{"formula": "At1 P1 Sr2", "sg": "R-3m", "case": "neutral At on the P site (At_P), 28-atom cell, from the pure elements", "xc": "PBEsol", "remark": "doubtful", "defect formation energy [eV]": 0.99}
{"formula": "C1 Hf2(110) slab", "sg": "Fd-3m", "case": "8.1 Å film", "xc": "HSE06", "density of states within about 0.2 eV of the Fermi level [states/eV per atom]": 0.705}
{"formula": "ordered AgCd0.5Zn1.5GaS4", "sg": "P1", "case": "Te-on-S substitution (Te_S) (site 2 of 8), 1 in 16", "xc": "MACE-MPA-0 (machine-learned potential)", "substitution energy [eV]": 0.90}
{"formula": "ordered Pb3CdSe0.5Te3.5", "sg": "Pm", "case": "neutral Pb vacancy (V_Pb) (site 1 of 6), 32-atom cell, from the pure elements", "xc": "SevenNet-l3i5 (machine-learned potential)", "defect formation energy [eV]": 1.08}